Relaxed structures from a DFT study of these cases:
- Mg on Ga's site with added H near the interface of Al2O3 on GaN(0001)
- Mg on Ga's site near the interface of Al2O3 on GaN(0001)

They can include metastable forms and reference structures, such as a clean host or a free molecule. Learned potentials proposed many of the starting structures, and made any amorphous part.

A periodic cell (Al52Ga74H5MgN75O79), relaxed in r2SCAN:
286
Lattice="11.4785 0 0 -0.4415 11.47 0 -0.3313 -0.3754 23.6772" pbc="T T T"
N 7.858 5.499 0.036
N 0.792 10.089 0.038
N 8.737 2.46 0.114
N 2.524 4.006 0.064
N 10.951 4.785 0.125
N 6.536 0.175 0.227
N 0.332 1.689 0.187
N 4.747 6.266 0.174
N 1.681 7.064 0.248
N 6.961 8.556 0.151
N 3.903 9.366 0.19
N 10.042 7.837 0.294
N 9.153 10.895 0.284
Ga 5.156 1.485 0.671
Ga 2.154 2.198 0.697
Ga 7.35 3.741 0.678
Ga 4.306 4.468 0.749
Ga 2.542 10.628 0.749
Ga 10.472 3.009 0.774
Ga 1.224 5.244 0.796
Ga 9.573 6.006 0.804
Ga 6.554 6.753 0.777
Ga 3.477 7.575 0.822
Ga 0.341 8.359 0.839
Ga 5.667 9.832 0.828
Ga 10.965 11.339 0.803
Ga 8.294 0.734 0.853
Ga 8.681 9.089 0.888
N 5.18 1.447 2.655
N 2.106 2.208 2.663
N 10.495 2.977 2.72
N 7.387 3.735 2.671
N 4.301 4.493 2.707
N 1.223 5.268 2.734
N 9.604 6.02 2.749
N 6.525 6.792 2.731
N 2.533 10.625 2.707
N 10.949 11.378 2.74
N 8.279 0.697 2.776
N 3.432 7.566 2.752
N 0.349 8.336 2.768
N 8.716 9.096 2.805
N 5.643 9.86 2.759
Ga 3.426 0.941 3.336
Ga 5.632 3.219 3.331
Ga 6.498 0.189 3.367
Ga 0.348 1.702 3.357
Ga 8.717 2.49 3.367
Ga 2.542 3.981 3.356
Ga 10.937 4.757 3.382
Ga 7.833 5.504 3.362
Ga 4.756 6.277 3.358
Ga 1.668 7.048 3.393
Ga 10.053 7.808 3.389
Ga 6.949 8.574 3.407
Ga 3.864 9.361 3.372
Ga 0.79 10.116 3.417
Ga 9.172 10.89 3.4
N 6.501 0.185 5.313
N 3.417 0.944 5.286
N 0.337 1.704 5.309
N 8.725 2.477 5.321
N 5.634 3.228 5.289
N 2.534 3.989 5.311
N 10.933 4.76 5.331
N 7.837 5.519 5.311
N 4.752 6.293 5.31
N 1.66 7.042 5.333
N 10.049 7.81 5.33
N 6.955 8.591 5.346
N 3.864 9.356 5.315
N 9.167 10.887 5.341
N 0.774 10.109 5.357
Ga 5.172 1.452 5.947
Ga 4.307 4.504 5.922
Ga 3.422 7.572 5.949
Ga 11.374 -0.075 6.005
Ga 8.27 0.687 5.955
Ga 2.099 2.203 5.957
Ga 10.494 2.975 5.961
Ga 7.393 3.743 5.952
Ga 1.217 5.265 5.981
Ga 9.599 6.031 5.962
Ga 6.521 6.799 5.951
Ga 0.333 8.313 6.004
Ga 8.736 9.093 5.965
Ga 5.623 9.873 5.964
Ga 2.547 10.635 5.984
N 11.329 -0.033 7.935
N 8.247 0.687 7.908
N 5.167 1.472 7.894
N 2.094 2.204 7.919
N 10.486 2.99 7.919
N 7.394 3.746 7.904
N 4.308 4.518 7.869
N 9.576 6.019 7.912
N 6.529 6.818 7.899
N 3.418 7.576 7.9
N 0.316 8.232 7.923
N 8.752 9.09 7.915
N 5.64 9.882 7.915
N 2.601 10.652 7.896
N 1.212 5.243 7.953
Ga 0.322 1.704 8.544
Ga 8.72 2.461 8.526
Ga 5.621 3.24 8.505
Ga 2.566 3.977 8.523
Ga 4.754 6.309 8.481
Ga 6.976 8.619 8.514
Ga 3.855 9.377 8.527
Ga 9.156 10.894 8.521
Ga 6.481 0.213 8.555
Ga 3.417 0.92 8.559
Ga 10.89 4.769 8.561
Ga 7.826 5.529 8.553
Ga 1.659 7.051 8.552
Ga 10.06 7.784 8.563
Mg 0.788 10.077 8.597
N 5.611 3.252 10.444
N 4.77 6.328 10.409
N 6.452 0.265 10.52
N 3.379 0.921 10.537
N 8.723 2.459 10.473
N 2.596 3.98 10.489
N 10.863 4.76 10.548
N 7.799 5.531 10.527
N 10.043 7.748 10.536
N 6.986 8.671 10.455
N 3.843 9.378 10.486
N 9.161 10.891 10.496
N 0.325 1.693 10.561
N 1.694 7.021 10.559
N 0.775 10.017 10.737
Ga -0.115 -0.117 11.016
Ga 7.373 3.719 11.046
Ga 1.217 5.21 10.992
Ga 10.45 2.957 11.125
Ga 4.365 4.568 11.06
Ga 6.5 6.874 11.059
Ga 3.48 7.592 11.085
Ga 8.771 9.111 11.102
Ga 5.624 9.924 11.052
Ga 8.244 0.687 11.174
Ga 5.102 1.535 11.186
Ga 2.109 2.219 11.153
Ga 0.314 8.188 11.229
Ga 2.546 10.615 11.225
Ga 9.519 6.02 11.27
H 0.443 10.149 12.543
H 8.316 0.614 12.707
O 1.102 5.007 12.83
O 6.586 7.372 12.832
O 7.305 3.342 12.872
O 4.788 4.792 12.905
O 3.891 7.516 12.892
O 9.1 8.962 12.942
O 5.359 9.989 12.879
O 4.678 1.997 12.984
O 1.83 2.417 12.986
O 10.402 2.997 13.074
O 2.574 10.813 13.146
O 9.049 6.138 13.153
O 0.227 7.835 13.181
O -0.142 10.623 13.169
Al 8.14 7.667 13.649
Al 5.608 3.335 13.752
Al 0.546 3.545 13.765
Al 5.314 8.374 13.803
Al 8.735 2.904 13.883
Al 4.048 6.069 13.908
Al 0.858 6.357 13.931
Al 4.201 10.863 13.949
Al 10.565 9.099 14.185
Al 2.944 2.366 14.395
Al 1.225 11.114 14.488
O 2.45 6.182 14.747
O 8.664 1.333 14.758
O 6.985 8.614 14.848
O -0.258 5.252 14.861
Al 9.369 5.739 14.931
O 5.538 0.488 14.999
O 4.139 3.61 14.994
O 4.298 9.414 14.992
O 5.094 6.849 15.071
O 9.668 7.641 15.135
O 0.43 0.742 15.208
O 3.058 0.742 15.248
O 6.658 2.983 15.226
O 8.97 4.03 15.173
O 9.463 10.262 15.228
O 1.428 3.099 15.288
O 0.738 9.552 15.299
Al 10.153 0.525 15.412
Al 7.03 1.183 15.585
O 7.552 5.959 15.679
Al 7.972 9.643 15.934
Al 6.509 7.325 16.136
Al 7.458 4.234 16.284
Al 4.51 0.855 16.513
Al 2.486 6.518 16.479
O 7.26 11.094 16.547
Al 0.685 2.035 16.62
Al 4.328 3.963 16.724
Al -0.094 5.175 16.66
Al 4.116 9.179 16.684
O 10.353 1.575 16.805
O 0.768 6.699 16.818
O 2.679 8.208 16.869
Al 0.967 8.891 16.922
O 9.764 5.841 16.975
Al 9.59 7.618 17.075
O 7.958 8.291 17.092
O 6.165 1.445 17.204
O 3.827 2.371 17.3
O 5.911 4.528 17.363
O 3.193 5.207 17.407
O 5.359 8.063 17.366
O 0.173 3.663 17.489
O 10.732 8.908 17.464
O 4.003 10.769 17.473
O 8.503 3.841 17.768
Al 9.505 2.456 18.032
Al 7.141 0.35 18.072
O 1.516 1.395 18.111
O 1.542 9.799 18.47
O 8.497 1.167 18.743
Al 9.062 5.363 18.713
Al 3.323 2.318 18.995
O 9.671 7.208 19.024
Al 5.078 7.677 19.076
Al 10.282 9.336 19.139
Al 1.551 -0.042 19.173
Al 5.891 4.637 19.197
O 5.916 10.79 19.26
O -0.622 11.046 19.303
Al 0.331 3.486 19.362
O 2.162 3.671 19.389
O 10.714 4.967 19.439
Al 2.923 5.326 19.383
O 4.642 6.009 19.402
O 1.653 6.638 19.443
O 3.754 8.812 19.44
O 8.688 10.134 19.368
Al 4.102 10.649 19.381
O 10.557 2.23 19.46
O 3.397 0.588 19.591
Al 9.874 0.521 19.687
O 4.829 3.262 19.677
O 7.531 5.205 19.708
Al 1.945 8.441 19.669
Al -0.215 6.67 19.844
O 6.506 8.092 19.945
Al 7.123 9.683 19.875
O 0.103 8.497 20.097
O 1.587 -0.297 21.127
O 6.735 2.08 21.341
O 0.529 3.623 21.301
O 3.041 5.152 21.304
O 3.98 10.621 21.332
O 9.333 0.644 21.412
O 3.404 2.28 21.537
O 5.801 4.776 21.532
O 2.039 8.637 21.481
Al 5.245 2.938 21.563
O 8.959 3.857 21.577
O 10.772 6.312 21.569
O 7.242 9.763 21.641
Al 3.158 0.452 21.683
Al 7.598 5.134 21.66
O 8.019 6.922 21.729
O 4.83 7.64 21.742
O 10.021 9.27 21.741
Al 2.232 3.643 21.848
Al 0.477 9.59 21.778
Al 8.345 2.138 21.91
Al 10.605 4.511 21.926
Al 6.631 8.071 21.898
Al 4.476 5.896 21.998
Al 3.665 9.001 22.018
Al 8.764 10.488 22.146
Al 9.623 7.531 22.151
H -0.024 1.292 22.843
H 6.242 -0.231 22.883
H 1.349 6.719 22.906
N 3.087 0.511 23.648
N 5.257 2.867 23.642

A periodic cell (Al52Ga74H5MgN75O79), relaxed in r2SCAN:
286
Lattice="11.4785 0 0 -0.4415 11.47 0 -0.3313 -0.3754 23.6772" pbc="T T T"
N 7.85 5.493 0.03
N 0.788 10.083 0.033
N 8.73 2.456 0.107
N 2.52 4.004 0.064
N 10.944 4.781 0.123
N 6.954 8.549 0.148
N 6.532 0.168 0.223
N 0.327 1.684 0.184
N 4.741 6.259 0.176
N 1.676 7.058 0.248
N 3.897 9.358 0.188
N 10.035 7.83 0.295
N 9.147 10.887 0.285
Ga 5.152 1.479 0.667
Ga 2.149 2.193 0.695
Ga 7.344 3.735 0.675
Ga 2.538 10.622 0.746
Ga 10.466 3.004 0.771
Ga 4.303 4.46 0.752
Ga 1.218 5.238 0.799
Ga 9.565 5.999 0.805
Ga 6.55 6.746 0.777
Ga 3.472 7.568 0.823
Ga 0.335 8.353 0.837
Ga 5.662 9.824 0.826
Ga 10.961 11.333 0.8
Ga 8.291 0.73 0.851
Ga 8.674 9.082 0.887
N 5.179 1.438 2.652
N 2.106 2.199 2.659
N 10.494 2.969 2.715
N 7.387 3.724 2.668
N 4.301 4.482 2.708
N 1.222 5.255 2.735
N 9.604 6.008 2.748
N 6.525 6.78 2.729
N 2.534 10.617 2.703
N 10.95 11.369 2.735
N 8.28 0.69 2.771
N 3.433 7.555 2.751
N 0.348 8.325 2.764
N 8.715 9.086 2.801
N 5.645 9.85 2.757
Ga 3.425 0.932 3.336
Ga 5.634 3.208 3.332
Ga 6.501 0.181 3.364
Ga 0.348 1.694 3.353
Ga 8.72 2.481 3.37
Ga 2.542 3.97 3.36
Ga 10.936 4.745 3.386
Ga 7.834 5.492 3.364
Ga 4.758 6.265 3.358
Ga 1.667 7.036 3.391
Ga 10.051 7.797 3.388
Ga 6.952 8.562 3.405
Ga 3.863 9.35 3.369
Ga 0.79 10.106 3.413
Ga 9.172 10.879 3.392
N 6.512 0.175 5.309
N 3.421 0.933 5.286
N 0.343 1.695 5.299
N 8.734 2.465 5.323
N 5.64 3.216 5.29
N 2.538 3.974 5.316
N 10.937 4.744 5.336
N 7.842 5.503 5.312
N 4.759 6.275 5.309
N 1.665 7.026 5.327
N 10.05 7.795 5.326
N 6.966 8.573 5.342
N 3.867 9.341 5.31
N 0.778 10.096 5.349
N 9.172 10.871 5.327
Ga 5.179 1.439 5.942
Ga 4.312 4.487 5.927
Ga 3.427 7.553 5.942
Ga 5.635 9.857 5.944
Ga 11.375 -0.082 5.992
Ga 8.287 0.672 5.955
Ga 2.097 2.188 5.965
Ga 10.505 2.957 5.976
Ga 7.4 3.727 5.957
Ga 1.221 5.251 5.984
Ga 9.604 6.017 5.966
Ga 6.527 6.784 5.952
Ga 0.337 8.298 5.993
Ga 8.747 9.085 5.971
Ga 2.548 10.621 5.979
N 11.336 -0.04 7.903
N 8.28 0.668 7.904
N 5.181 1.454 7.891
N 2.093 2.185 7.929
N 10.505 2.963 7.936
N 7.402 3.728 7.912
N 4.315 4.497 7.877
N 9.582 6 7.916
N 6.538 6.8 7.9
N 3.43 7.55 7.893
N 0.322 8.21 7.904
N 8.77 9.083 7.922
N 5.66 9.861 7.886
N 2.609 10.635 7.894
N 1.22 5.227 7.955
Ga 6.514 0.188 8.518
Ga 3.426 0.91 8.542
Ga 8.734 2.441 8.533
Ga 5.631 3.22 8.51
Ga 2.568 3.958 8.527
Ga 4.767 6.287 8.485
Ga 1.662 7.04 8.547
Ga 6.993 8.604 8.505
Ga 3.881 9.354 8.483
Ga 0.327 1.655 8.599
Ga 10.897 4.747 8.564
Ga 7.834 5.512 8.561
Ga 10.073 7.768 8.565
Mg 0.763 10.069 8.567
Ga 9.2 10.887 8.562
N 4.787 6.299 10.426
N 6.998 8.656 10.446
N 3.886 9.353 10.438
N 6.51 0.232 10.462
N 3.398 0.908 10.541
N 8.735 2.445 10.48
N 5.615 3.221 10.46
N 2.597 3.96 10.498
N 10.869 4.737 10.549
N 7.801 5.515 10.536
N 10.063 7.735 10.535
N 9.227 10.885 10.529
N 0.336 1.626 10.618
N 1.701 7.012 10.552
N 0.78 9.991 10.644
Ga 1.218 5.205 10.982
Ga 3.49 7.577 11.038
Ga 5.649 9.924 11.039
Ga 2.524 10.568 11.022
Ga 5.169 1.459 11.124
Ga 10.472 2.92 11.124
Ga 7.384 3.699 11.056
Ga 4.366 4.539 11.064
Ga 6.517 6.871 11.073
Ga 8.789 9.107 11.073
Ga 8.29 0.656 11.171
Ga 2.103 2.201 11.163
Ga 0.336 8.224 11.231
Ga 9.53 6.013 11.263
Ga -0.495 11.258 11.313
H 8.295 0.618 12.709
O 1.084 5.019 12.82
O 6.566 7.427 12.843
O 7.288 3.315 12.882
O 4.746 4.715 12.941
O 3.877 7.599 12.868
O 9.09 8.988 12.92
O 5.359 10.112 12.859
O 4.897 1.641 12.988
O 1.845 2.435 13.02
O 10.395 3.003 13.084
O 9.026 6.155 13.136
O 2.596 10.53 13.067
O 0.239 7.859 13.166
O -0.237 10.772 13.175
H 2.665 9.573 13.257
Al 8.141 7.705 13.654
Al 5.596 3.192 13.755
Al 0.51 3.588 13.769
Al 5.305 8.507 13.793
Al 8.731 2.912 13.884
Al 4.08 6.127 13.853
Al 0.855 6.378 13.915
Al 4.251 11.17 13.909
Al 10.567 9.207 14.076
Al 1.074 11.118 14.436
Al 2.787 2.354 14.528
O 2.472 6.183 14.694
O 8.681 1.355 14.779
O -0.264 5.262 14.846
O 6.963 8.685 14.85
Al 9.356 5.765 14.905
O 4.266 9.562 14.929
O 3.084 0.641 15.006
O 4.133 3.44 14.986
O 5.064 6.927 15.055
O 9.623 7.654 15.101
O 5.61 0.521 15.152
O 8.952 4.063 15.159
O 0.716 9.55 15.246
O 9.45 10.279 15.242
O 6.663 2.987 15.252
O 1.349 3.115 15.333
Al 10.155 0.533 15.44
O 0.446 0.751 15.351
Al 7.1 1.235 15.682
O 7.526 5.991 15.685
Al 7.961 9.688 15.951
Al 6.494 7.373 16.116
Al 7.45 4.268 16.278
Al 2.516 6.532 16.427
Al 4.613 0.868 16.607
Al -0.096 5.201 16.649
Al 4.108 9.23 16.615
O 7.312 11.15 16.623
Al 0.615 2.057 16.702
Al 4.325 3.931 16.701
O 0.791 6.717 16.762
O 2.687 8.233 16.798
O 10.298 1.594 16.85
Al 0.961 8.885 16.877
O 9.768 5.873 16.969
Al 9.573 7.646 17.019
O 7.943 8.32 17.088
O 6.211 1.501 17.315
O 3.796 2.334 17.285
O 5.892 4.52 17.346
O 3.19 5.193 17.347
O 5.343 8.117 17.339
O 10.732 8.906 17.439
O 0.142 3.696 17.513
O 4.01 10.78 17.492
O 8.496 3.875 17.764
Al 9.482 2.493 18.088
Al 7.171 0.371 18.157
O 1.511 1.423 18.156
O 1.537 9.795 18.44
Al 9.046 5.405 18.709
O 8.496 1.215 18.837
Al 3.281 2.313 18.998
O 9.658 7.24 19.026
Al 5.064 7.692 19.042
Al 10.268 9.327 19.115
Al 1.549 -0.055 19.173
Al 5.873 4.642 19.181
O 5.915 10.781 19.287
O -0.625 11.042 19.284
Al 0.321 3.524 19.384
O 2.15 3.696 19.366
Al 2.915 5.338 19.369
O 4.625 6.02 19.36
O 1.638 6.644 19.416
O 3.74 8.812 19.441
O 8.682 10.146 19.358
Al 4.103 10.641 19.398
O 10.575 2.246 19.484
O 10.685 4.99 19.451
O 3.394 0.58 19.591
Al 9.896 0.532 19.708
O 4.804 3.267 19.658
O 7.512 5.216 19.698
Al 1.933 8.446 19.656
Al -0.23 6.689 19.846
O 6.491 8.079 19.931
Al 7.129 9.661 19.87
O 0.098 8.51 20.086
O 1.579 -0.306 21.12
O 6.728 2.084 21.33
O 0.53 3.655 21.301
O 3.036 5.16 21.293
O 3.97 10.615 21.337
O 9.344 0.641 21.428
O 3.385 2.282 21.521
O 5.786 4.776 21.518
O 2.029 8.627 21.473
Al 5.234 2.938 21.55
O 8.951 3.859 21.57
O 10.771 6.326 21.573
O 7.246 9.745 21.635
Al 3.148 0.449 21.682
Al 7.586 5.131 21.651
O 8.011 6.917 21.723
O 4.823 7.633 21.74
O 10.017 9.265 21.741
Al 0.469 9.582 21.774
Al 8.338 2.136 21.905
Al 2.229 3.655 21.855
Al 10.594 4.523 21.927
Al 6.621 8.061 21.896
Al 4.467 5.895 22.003
Al 3.654 8.991 22.016
Al 8.76 10.481 22.149
Al 9.611 7.532 22.154
H -0.032 1.285 22.841
H 6.237 -0.239 22.879
H 1.344 6.713 22.905
N 3.082 0.508 23.643
N 5.25 2.861 23.633

A periodic cell (Al52Ga74H5MgN75O79), relaxed in HSE06:
286
Lattice="11.4785 0 0 -0.4415 11.47 0 -0.3313 -0.3754 23.6772" pbc="T T T"
N 7.859 5.5 0.041
N 0.792 10.09 0.04
N 8.739 2.46 0.12
N 2.525 4.006 0.062
N 10.953 4.785 0.126
N 6.538 0.175 0.231
N 0.333 1.69 0.193
N 4.746 6.269 0.176
N 6.96 8.558 0.153
N 3.903 9.367 0.188
N 1.681 7.066 0.253
N 10.043 7.837 0.294
N 9.155 10.895 0.282
Ga 5.158 1.485 0.672
Ga 2.155 2.199 0.698
Ga 7.351 3.743 0.678
Ga 4.306 4.471 0.749
Ga 2.543 10.629 0.747
Ga 10.475 3.011 0.777
Ga 1.226 5.245 0.796
Ga 9.575 6.007 0.802
Ga 6.554 6.754 0.776
Ga 3.477 7.577 0.823
Ga 0.341 8.36 0.84
Ga 5.666 9.832 0.828
Ga 10.965 11.34 0.804
Ga 8.297 0.733 0.856
Ga 8.682 9.089 0.886
N 5.181 1.449 2.656
N 2.107 2.21 2.664
N 10.496 2.979 2.722
N 7.388 3.737 2.671
N 4.302 4.496 2.707
N 1.225 5.269 2.734
N 9.606 6.021 2.747
N 6.526 6.793 2.73
N 2.534 10.627 2.706
N 10.95 11.379 2.741
N 8.282 0.698 2.777
N 3.433 7.568 2.753
N 0.35 8.338 2.769
N 8.717 9.098 2.804
N 5.644 9.861 2.759
Ga 3.427 0.942 3.336
Ga 5.633 3.221 3.33
Ga 6.499 0.191 3.366
Ga 0.35 1.703 3.358
Ga 8.719 2.492 3.366
Ga 2.543 3.983 3.356
Ga 10.939 4.759 3.381
Ga 7.835 5.506 3.359
Ga 4.758 6.279 3.357
Ga 1.669 7.049 3.393
Ga 10.054 7.81 3.388
Ga 6.95 8.575 3.405
Ga 3.864 9.362 3.372
Ga 0.791 10.118 3.417
Ga 9.174 10.89 3.399
N 6.503 0.187 5.312
N 3.419 0.946 5.285
N 0.34 1.706 5.309
N 8.727 2.48 5.319
N 5.635 3.231 5.288
N 2.535 3.992 5.311
N 10.936 4.763 5.33
N 7.839 5.523 5.309
N 4.753 6.295 5.309
N 1.662 7.044 5.332
N 10.051 7.813 5.328
N 6.957 8.592 5.344
N 3.865 9.358 5.314
N 9.17 10.889 5.34
N 0.777 10.112 5.356
Ga 8.272 0.69 5.95
Ga 5.174 1.455 5.944
Ga 7.394 3.746 5.947
Ga 4.308 4.507 5.921
Ga 6.522 6.802 5.949
Ga 3.424 7.575 5.948
Ga 11.378 -0.073 6.005
Ga 2.102 2.207 5.956
Ga 10.496 2.978 5.959
Ga 1.219 5.267 5.981
Ga 9.601 6.034 5.96
Ga 0.335 8.316 6.002
Ga 8.738 9.095 5.962
Ga 5.625 9.874 5.96
Ga 2.549 10.637 5.983
N 11.333 -0.028 7.937
N 8.251 0.692 7.902
N 5.169 1.476 7.891
N 2.098 2.209 7.917
N 10.489 2.995 7.916
N 7.396 3.751 7.898
N 4.308 4.522 7.867
N 9.579 6.023 7.91
N 6.53 6.82 7.896
N 3.42 7.579 7.9
N 0.319 8.234 7.92
N 8.754 9.093 7.911
N 5.641 9.883 7.91
N 2.605 10.657 7.894
N 1.214 5.247 7.953
Ga 6.484 0.214 8.545
Ga 0.327 1.711 8.542
Ga 8.722 2.466 8.518
Ga 5.624 3.244 8.499
Ga 2.567 3.981 8.525
Ga 7.828 5.532 8.55
Ga 4.757 6.31 8.481
Ga 6.978 8.622 8.509
Ga 3.857 9.381 8.525
Ga 9.157 10.897 8.514
Ga 3.419 0.925 8.559
Ga 10.893 4.773 8.559
Ga 1.661 7.053 8.551
Ga 10.062 7.788 8.56
Mg 0.794 10.079 8.593
N 5.615 3.259 10.434
N 4.774 6.327 10.41
N 6.46 0.263 10.506
N 3.381 0.927 10.535
N 8.726 2.468 10.462
N 2.596 3.985 10.492
N 10.865 4.765 10.545
N 7.801 5.535 10.522
N 10.047 7.754 10.533
N 6.989 8.676 10.45
N 3.843 9.383 10.484
N 9.164 10.894 10.489
N 0.331 1.701 10.562
N 1.695 7.025 10.557
N 0.777 10.023 10.744
Ga -0.111 -0.11 10.987
Ga 7.375 3.724 11.043
Ga 1.217 5.215 10.993
Ga 5.625 9.927 11.047
Ga 10.45 2.963 11.123
Ga 4.368 4.567 11.062
Ga 6.504 6.879 11.054
Ga 3.483 7.594 11.078
Ga 8.774 9.114 11.098
Ga 8.248 0.696 11.156
Ga 5.117 1.534 11.169
Ga 2.117 2.225 11.165
Ga 0.316 8.193 11.23
Ga 2.55 10.624 11.228
Ga 9.519 6.026 11.264
H 0.44 10.159 12.543
H 8.326 0.645 12.696
O 1.088 5.014 12.83
O 6.589 7.38 12.827
O 7.305 3.354 12.868
O 4.766 4.775 12.917
O 3.897 7.516 12.885
O 9.103 8.962 12.938
O 5.356 9.99 12.874
O 4.734 1.96 12.958
O 1.837 2.436 13.001
O 10.395 3.001 13.07
O 9.048 6.146 13.151
O 0.23 7.835 13.183
O -0.137 10.616 13.182
O 2.573 10.82 13.152
Al 8.141 7.671 13.645
Al 5.599 3.31 13.747
Al 0.529 3.556 13.765
Al 5.315 8.377 13.799
Al 8.723 2.904 13.881
Al 4.052 6.077 13.902
Al 0.855 6.358 13.937
Al 4.203 10.867 13.943
Al 10.568 9.097 14.184
Al 2.889 2.371 14.452
Al 1.218 11.108 14.494
O 2.454 6.18 14.744
O 8.659 1.331 14.754
O 6.99 8.613 14.844
O -0.264 5.249 14.858
Al 9.361 5.742 14.929
O 5.525 0.484 15.009
O 4.133 3.567 15.007
O 4.3 9.416 14.988
O 5.098 6.857 15.062
O 9.667 7.64 15.135
O 0.422 0.738 15.214
O 6.661 2.978 15.221
O 8.964 4.033 15.167
O 9.464 10.26 15.226
O 3.038 0.745 15.266
O 1.39 3.102 15.302
O 0.735 9.55 15.308
Al 10.145 0.521 15.409
Al 7.024 1.179 15.582
O 7.549 5.958 15.686
Al 7.978 9.638 15.929
Al 6.511 7.329 16.128
Al 7.459 4.231 16.281
Al 4.506 0.848 16.518
Al 2.483 6.506 16.48
O 7.264 11.09 16.538
Al 0.663 2.021 16.633
Al 4.333 3.944 16.733
Al -0.103 5.161 16.657
Al 4.112 9.17 16.677
O 10.341 1.562 16.808
O 0.77 6.673 16.818
O 2.672 8.199 16.866
Al 0.967 8.892 16.928
O 9.761 5.836 16.973
Al 9.589 7.611 17.075
O 7.959 8.291 17.087
O 6.165 1.433 17.2
O 3.828 2.359 17.322
O 5.913 4.513 17.367
O 3.2 5.198 17.405
O 5.356 8.058 17.363
O 0.15 3.651 17.496
O 10.734 8.895 17.471
O 3.999 10.758 17.473
O 8.505 3.837 17.767
Al 9.506 2.452 18.035
Al 7.144 0.339 18.063
O 1.496 1.391 18.121
O 1.537 9.794 18.476
O 8.497 1.157 18.74
Al 9.064 5.355 18.714
Al 3.335 2.321 19.02
O 9.671 7.194 19.02
Al 5.075 7.678 19.075
Al 10.285 9.333 19.143
Al 1.546 -0.045 19.178
Al 5.894 4.638 19.198
O 5.915 10.784 19.253
O -0.626 11.04 19.315
Al 0.328 3.477 19.363
O 2.162 3.669 19.392
O 10.713 4.96 19.444
Al 2.926 5.323 19.383
O 4.644 6.008 19.4
O 1.653 6.635 19.445
O 3.748 8.808 19.441
O 8.69 10.127 19.379
Al 4.098 10.642 19.376
O 10.55 2.225 19.467
O 3.393 0.583 19.591
Al 9.869 0.516 19.69
O 4.833 3.268 19.688
O 7.534 5.196 19.711
Al 1.94 8.436 19.672
Al -0.218 6.663 19.841
Al 7.121 9.683 19.88
O 6.497 8.097 19.95
O 0.099 8.489 20.1
O 1.587 -0.301 21.129
O 0.53 3.623 21.301
O 3.047 5.147 21.303
O 3.975 10.617 21.327
O 9.324 0.642 21.414
O 6.738 2.094 21.353
O 3.404 2.276 21.529
O 5.803 4.781 21.538
O 2.035 8.636 21.481
Al 5.249 2.946 21.574
O 8.961 3.857 21.587
O 10.767 6.309 21.567
O 7.242 9.76 21.644
Al 3.157 0.447 21.682
Al 7.599 5.132 21.664
O 8.017 6.922 21.731
O 4.828 7.639 21.745
O 10.024 9.267 21.745
Al 2.234 3.643 21.845
Al 0.477 9.59 21.78
Al 8.345 2.14 21.919
Al 10.606 4.511 21.925
Al 6.629 8.069 21.9
Al 4.477 5.897 21.999
Al 3.661 8.999 22.014
Al 8.764 10.483 22.144
Al 9.622 7.529 22.15
H 6.248 -0.232 22.89
H -0.025 1.294 22.852
H 1.349 6.723 22.913
N 3.089 0.513 23.649
N 5.256 2.869 23.647
